First-principles data

compound	symmetry	method	magnetic moment [μB/atom]
Ir$_{3}$Te$_{8}$	R$\bar{3}$	r2SCAN	0.0